First-principles data

With PBEsol, we obtain for an orthorhombic Sc2Se3(001) slab [Fddd, #70] (22.8 Å thick film) an electron affinity (EA) of 4.53 eV. Calculations on the point defect Au_Sn in orthorhombic SnZnCrSe4 [Imma, #74] (1 in every 4 substituted) with MACE-MPA-0 (machine-learned potential) yield a ΔE_sub of 0.98 eV. With PBEsol, we obtain for the point defect As_Sn (site 2 of 2) in tetragonal NbPd12Sn3 [P4/mmm, #123] (1 in every 6 substituted) an electronic density of states near the Fermi level (within about 0.4 eV) of 0.418 states/eV per atom. Calculations on hexagonal Sc3PtGa2Al3 [P-62m, #189] with PBEsol yield a formation energy per atom of -0.87 eV per atom. Calculations on the point defect Bi_Zn (site 1 of 3) in tetragonal MgCdZn6S8 [P-42m, #111] (1 in every 12 substituted) with PBEsol (remark: doubtful: the moment doesn't fit the electron count, so bands are partly filled on this k-mesh) yield a net spin magnetic moment per cell of 0.881 μ_B and a maximum atom-resolved spin moment of 0.195 μ_B. Calculations on tetragonal Cr3Al4 [I4/mmm, #139] with optB86b-vdW (remark: doubtful: it includes the strain energy of another functional's geometry) yield a formation energy per atom of -0.09 eV per atom. Calculations on the (010) surface of Al2NP [Cm] (6.9 Å film) with PBEsol yield a calculated minimum direct band gap of 1.773 eV. Calculations on the (11-20) surface of BaGaAl [P-6m2] (13.3 Å film) with PBEsol yield an electron work function of 3.23 eV. With r2SCAN, we obtain for the (11-20) surface of PdGaO2 [R-3m] (5.9 Å film) an E_vac − E_VBM of 5.05 eV. Calculations on the point defect Ge_C in rhombohedral Mn2ZnC [R-3m, #166] (1 in every 7 substituted) with r2SCAN yield an electronic density of states near the Fermi level (within about 0.4 eV) of 0.463 states/eV per atom, a spin polarization near the Fermi level of -27.25 % and a maximum atom-resolved spin moment of 2.750 μ_B. With r2SCAN+SOC, we obtain for the neutral point defect Va_Sn (next to 4 Au and 8 Pd) in tetragonal Pd7Au6Sn3 [P4/mmm, #123] (32-atom host supercell) an electronic density of states near the Fermi level (within about 0.4 eV) of 0.329 states/eV per atom. Calculations on tetragonal FeIn3 [P42/mnm, #136] with PET-OMat-S (machine-learned potential) yield a formation energy per atom of 0.04 eV per atom. With r2SCAN, we obtain for ferroelectric LiNbO3 [R3c, #161] a calculated maximum gap around the Fermi energy of 4.003 eV and a calculated highest occupied to lowest unoccupied eigenvalue gap of 4.003 eV. As measured, it has a band gap of 4.0 eV (approximate value). Calculations on the neutral point defect Te_i in hexagonal Sc3Sb2Te [P63/mmc, #194] (48-atom host supercell) with AM05 yield an electronic density of states near the Fermi level (within about 0.4 eV) of 0.431 states/eV per atom. Calculations on a tetragonal PdCuIn4(100) slab [I422, #97] (6.6 Å thick film) with PBEsol yield a surface energy γ of 0.86 J/m². With vdW-DF-cx, we obtain for hexagonal V4AuC2S [P-6m2, #187] an electronic density of states near the Fermi level (within about 0.4 eV) of 0.655 states/eV per atom.